Within PBE, TiO2 (P42/nmc) (remark: doubtful) is found to have a lowest optical phonon frequency at Γ (imaginary shown as negative) of -49.77 cm^-1. Within PBE, HfTi3 (P4/mmm) (under +2.25% shear between [110] and [001]) is found to have a lowest optical phonon frequency at Γ (imaginary shown as negative) of 96.65 cm^-1. Within MACE-MPA-0 (machine-learned potential), In4NAsSb2 (R3m) is found to have a lowest optical phonon frequency at Γ (imaginary shown as negative) of 23.19 cm^-1. Within PET-OMAD-S (machine-learned potential), Ge5Si (Imm2) is found to have a lowest optical phonon frequency at Γ (imaginary shown as negative) of 77.36 cm^-1. Within MACE-MPA-0 (machine-learned potential), ScNbO4 (P-4m2) (pressure: 4 GPa) is found to have a lowest optical phonon frequency at Γ (imaginary shown as negative) of -114.9 cm^-1. hcp Al (P63/mmc) was studied in PBEsol, where its lowest optical phonon frequency at Γ (imaginary shown as negative) equals 140.6 cm^-1. Within SevenNet-0 (machine-learned potential), Zn2In3AlO8 (R-3m) is found to have a lowest optical phonon frequency at Γ (imaginary shown as negative) of 71.51 cm^-1. Within Stillinger-Weber (force field), Cd2Hg2S3Se (P3m1) (biaxially strained by -2% in the (10-10) plane) is found to have a lowest optical phonon frequency at Γ (imaginary shown as negative) of 43.17 cm^-1. Within PBE, Cd4S3Se (P3m1) (biaxially strained by -0.5% in the (0001) plane) is found to have a lowest optical phonon frequency at Γ (imaginary shown as negative) of 30.67 cm^-1. Ti2N2O (Cmc21) was studied in PBEsol, where its lowest optical phonon frequency at Γ (imaginary shown as negative) equals 105.2 cm^-1 and its mean clamped-ion dielectric constant equals 6.027. CaH2 (Pnma) (on the lattice of SrH2) was studied in PBEsol, where its lowest optical phonon frequency at Γ (imaginary shown as negative) equals 80.38 cm^-1 and its mean clamped-ion dielectric constant equals 4.463. Mg3Cu5 (C222) was studied in PET-MAD-S 1.6 (machine-learned potential), where its lowest optical phonon frequency at Γ (imaginary shown as negative) equals 58.06 cm^-1. CdSnO2 (P4mm) (at 2 GPa) was studied in SevenNet-l3i5+D3(BJ) (machine-learned potential), where its lowest optical phonon frequency at Γ (imaginary shown as negative) equals 91.86 cm^-1. AuMnSi (F-43m) was studied in PBE, where its lowest optical phonon frequency at Γ (imaginary shown as negative) equals 196.1 cm^-1. cubic PbTiO3 (Pm-3m) was studied in PBEsol, where its lowest optical phonon frequency at Γ (imaginary shown as negative) equals -145.7 cm^-1. SnHgSe2 (Cm) was studied in PBE+D3(BJ), where its lowest optical phonon frequency at Γ (imaginary shown as negative) equals 36.07 cm^-1. Within MACE-MPA-0+D3(BJ) (machine-learned potential), InGaSe2 (R3m) is found to have a lowest optical phonon frequency at Γ (imaginary shown as negative) of 50.66 cm^-1. Within r2SCAN, LuSc2N3 (Immm) (+1.6% [001] uniaxial strain) is found to have a lowest optical phonon frequency at Γ (imaginary shown as negative) of 170.2 cm^-1. Within LDA, CdZnSSe (P3m1) is found to have a lowest optical phonon frequency at Γ (imaginary shown as negative) of 45.25 cm^-1. Within MACE-MPA-0 (machine-learned potential), SiGe7 (Pmm2) (+1.5% shear strain between [100] and [010]) is found to have a lowest optical phonon frequency at Γ (imaginary shown as negative) of 80.20 cm^-1. cuprite-type Ag2O (biaxially strained by +1.6% in the (110) plane) was studied in MACE-MPA-0+D3(BJ) (machine-learned potential), where its lowest optical phonon frequency at Γ (imaginary shown as negative) equals 23.15 cm^-1. Sc8P3I3 (C2/m) was studied in PBE, where its lowest optical phonon frequency at Γ (imaginary shown as negative) equals 47.84 cm^-1. Li2PtGa (F-43m) was studied in LDA, where its lowest optical phonon frequency at Γ (imaginary shown as negative) equals 163.9 cm^-1. ScInGe (F-43m) was studied in PBE, where its lowest optical phonon frequency at Γ (imaginary shown as negative) equals 95.87 cm^-1. Ge2STe (Pm) (biaxially strained by -1.6% in the (001) plane) was studied in PET-OMat-S (machine-learned potential), where its lowest optical phonon frequency at Γ (imaginary shown as negative) equals 66.30 cm^-1. Within LDA, Al3P2As (P3m1) is found to have a lowest optical phonon frequency at Γ (imaginary shown as negative) of 78.22 cm^-1. AgCuPdAl (F-43m) was studied in PBEsol, where its lowest optical phonon frequency at Γ (imaginary shown as negative) equals 134.3 cm^-1. HgZnSSe (P3m1) was studied in PET-OMAD-S (machine-learned potential), where its lowest optical phonon frequency at Γ (imaginary shown as negative) equals 22.03 cm^-1. Sc2V2CoCu (P4/mmm) was studied in PET-OMat-S (machine-learned potential), where its lowest optical phonon frequency at Γ (imaginary shown as negative) equals 90.26 cm^-1. Sc2InBN4 (P4/mmm) was studied in PBEsol, where its lowest optical phonon frequency at Γ (imaginary shown as negative) equals -565.4 cm^-1. Na2CaSe2 (Ibam) was studied in PET-OMat-S+D3(BJ) (machine-learned potential), where its lowest optical phonon frequency at Γ (imaginary shown as negative) equals -75.89 cm^-1. Within SevenNet-l3i5 (machine-learned potential), ZrAuSiAs (P4/nmm) is found to have a lowest optical phonon frequency at Γ (imaginary shown as negative) of -61.55 cm^-1.